r²SCAN+rVV10 predicts that H2 adsorbed on Cu2O(100) with 5.6 bridging OH per nm² (a model of copper's native oxide), carrying the product of Ru(tmm)(CO)3 → Ru(tmm)(CO)2* + CO (1.43 nm² periodic slab model) (remark: the precursor's own reaction is doubtful) has an adsorption-induced dipole moment per cell, positive if its positive end points away from the surface of 0.01 e Å and a ZPE correction to the adsorption energy of 0.04 eV.
DFT (PBEsol) gives the band of the symmetric N-C stretch of CH3 bonded to N (mixed with the rock of CH3 bonded to N; one mode per cell) at the reacting site after the step O-H* + SiMe2(NMe2)2 → O-SiMe2(NMe2)* + HNMe2 on hydroxylated (-111) surface of monoclinic HfO2 with 2.3 terminal OH/nm² and 2.3 bridging OH/nm² (slab model with a cell area of 1.3 nm²) (remark: not checked against measurements; the product may have lower forms) an IR band intensity per simulation cell (electric field along the surface normal) of 19 km/mol.